amorphous InGaZnO_x (In/Ga/Zn molar ratio 1/4/1), O atom (bonded to 1 In and 2 Ga at 1.86 to 2.19 Å), pristine structure from quench run 3 | r²SCAN (remark: such values missed their lab check; a learned potential made the glass) | nuclear quadrupole coupling constant C_Q of ¹⁷O 3.78 MHz | EFG asymmetry parameter η 0.81
amorphous Ga₂O₃ (a-Ga₂O₃), O atom (bonded to 3 Ga; 2.87 Å from the defect) at interstitial H (charge -1; as H on metal; nearest metals Ga at 1.5 Å, Ga at 2.5 Å, Ga at 2.8 Å, Ga at 3.0 Å and Ga at 3.2 Å) | r²SCAN (remark: such values missed their lab check; a learned potential made the glass; usually not the lowest form at this charge; includes a lasting rearrangement of the glass; the sign means little, as η is near 1) | nuclear quadrupole coupling constant C_Q of ¹⁷O -3.42 MHz | EFG asymmetry parameter η 0.99
amorphous InGaZnO_x (In/Ga/Zn molar ratio 3/1/1), O atom (bonded to 3 In and 1 Zn; 3.42 Å from the defect) at an O vacancy (charge +2; the missing O was bonded to 2 In and 2 Zn; nearest metals Zn at 2.2 Å, In at 2.5 Å, Zn at 2.6 Å, In at 2.7 Å and Zn at 3.6 Å) | LAK on r2SCAN geometries (remark: such values missed their lab check; a learned potential made the glass) | nuclear quadrupole coupling constant C_Q of ¹⁷O 2.22 MHz
amorphous InGaZnO_x (In/Ga/Zn molar ratio 4/1/1), O atom (bonded to 3 In and 1 Zn at 2.05 to 2.25 Å), pristine structure from quench run 6 | HSE06 on r2SCAN geometries (remark: such values missed their lab check; a learned potential made the glass) | nuclear quadrupole coupling constant C_Q of ¹⁷O 3.19 MHz
amorphous InGaZnO_x (In/Ga/Zn molar ratio 1/1/2), O atom (bonded to 2 In and 2 Zn; 3.86 Å from the defect) at interstitial H (charge -1; as a hydroxyl; nearest metals Zn at 2.4 Å, Zn at 2.5 Å, Zn at 2.6 Å, Zn at 2.7 Å and In at 2.8 Å) | LAK on r2SCAN geometries (remark: such values missed their lab check; a learned potential made the glass; it may ionize in a larger cell; metals trap two of the electrons, and in HSE06 such forms are almost never as stable as charge +1) | nuclear quadrupole coupling constant C_Q of ¹⁷O -2.44 MHz
amorphous InGaZnO_x (In/Ga/Zn molar ratio 1/1/4), O atom (bonded to 1 Ga and 3 Zn; 3.27 Å from the defect) at interstitial H (charge -1; as H on metal; nearest metals Zn at 1.6 Å, Ga at 2.2 Å, Ga at 2.6 Å, Ga at 3.0 Å and Zn at 3.1 Å) | LAK on r2SCAN geometries (remark: such values missed their lab check; a learned potential made the glass; usually not the lowest form at this charge; includes a lasting rearrangement of the glass) | nuclear quadrupole coupling constant C_Q of ¹⁷O 4.17 MHz
amorphous gallium-zinc oxide (2:1 Ga:Zn), O atom (bonded to 1 Ga and 2 Zn at 1.84 to 1.93 Å), pristine structure from quench run 8 | r²SCAN (remark: such values missed their lab check; a learned potential made the glass) | nuclear quadrupole coupling constant C_Q of ¹⁷O 4.99 MHz | EFG asymmetry parameter η 0.45
amorphous indium-zinc oxide (2:1 In:Zn), O atom (bonded to 2 In and 2 Zn; 3.21 Å from the defect) at an O vacancy holding one H (charge -1; as H on metal; the missing O was bonded to 3 In; nearest metals In at 1.9 Å, In at 2.0 Å, In at 2.7 Å, Zn at 3.0 Å and Zn at 3.1 Å) | HSE06 on r2SCAN geometries (remark: such values missed their lab check; a learned potential made the glass; it may ionize in a larger cell; metals trap two of the electrons, and in HSE06 such forms are almost never as stable as charge +1) | nuclear quadrupole coupling constant C_Q of ¹⁷O -3.28 MHz